Simulation summary

| compound | space group | system | method | remark | result | experimental value |
|---|---|---|---|---|---|---|
| Sc3Ir2Cu | Cmmm | (100) surface, 9.1 Å film | LDA | - | calculated energy gap 0.00 eV | - |
| Ir2Ni | Pnma | neutral Ir vacancy (site 2 of 2), 24-atom cell, Ir-rich | MACE-MPA-0 (machine-learned potential) | - | defect formation energy 1.54 eV | - |
| SnTe3 | P4/mmm | (110) surface plane, d_slab = 18.9 Å | WC+SOC | - | density of electronic states g(E) within roughly 0.2 eV on either side of the Fermi level 0.479 states/eV per atom | - |
| Ca4MnHgO6 | C2/m | - | PBEsol | - | E_form -2.29 eV per atom | - |
| MgAg2Ga5 | Pbam | Si substituting for Ga (site 2 of 3), 1 in 20 | HSE06 | - | substitution energy 0.78 eV | - |
| Pt3In | I4/mmm | - | HSE06 | - | calculated energy gap 0.00 eV | Pt3In (Cu3Au type, Pm-3m): band gap 0 eV (a metal, no gap) |
| IrPt2Al3 | I4/mmm | neutral vacancy on the Al sublattice (VAl) (next to 4 Al, 2 Ir and 6 Pt), supercell size: 24 atoms | r2SCAN+D3(BJ)+SOC | - | density of electronic states g(E) within roughly 0.4 eV on either side of the Fermi level 0.217 states/eV per atom | - |
| ordered Hf1.5Zr0.5N | C2/m | O on the N site (ON) (next to 4 Hf and 2 Zr), 1 out of 12 | r²SCAN | - | density of electronic states g(E) within roughly 0.4 eV on either side of the Fermi level 0.606 states/eV per atom | - |
| Sc2CoSiGe | C2/m | (001) surface plane, d_slab = 8.3 Å | LDA | - | electron work function 3.60 eV | - |
| YRhPt | Imma | neutral Rh on the Pt site (RhPt), 36-atom supercell, elemental reference states | r2SCAN+SOC | doubtful: it includes the strain energy of another functional's geometry | defect formation energy 0.56 eV | - |
| Ba2Zr3O8 | C2/m | (110) surface, 17.2 Å film | r²SCAN | - | ionization potential (IP) 5.22 eV | - |
| LaPuBr6 | P-3 | - | PBEsol | - | E_form -1.96 eV per atom | - |
| Zr2Sn | I4/mmm | (110) surface plane, d_slab = 13.1 Å | WC | - | density of electronic states g(E) within roughly 0.2 eV on either side of the Fermi level 1.266 states/eV per atom | - |
| V2Ni3 | Cmcm | - | HSEsol | - | net magnetic moment μ 0.69 μ_B/atom | - |
| Zr5In3 | Fmmm | (110) surface plane, d_slab = 12.7 Å | HSE06 | - | density of electronic states g(E) within roughly 0.2 eV on either side of the Fermi level 0.844 states/eV per atom | - |
| ordered Mg0.125Zn0.875O | R3m | Cu on the Zn site (CuZn) (site 1 of 7), 1 out of 21 | r²SCAN | - | calculated largest spacing between adjacent energy levels near the Fermi level 0.374 eV; calculated E_LUMO − E_HOMO 0.374 eV | - |